DFT results

crystal	symmetry	functional	lowest optical phonon at the zone centre (negative if imaginary) [cm⁻¹]
PdCrO4	Cmmm, no. 65	GGA-PBEsol	112.1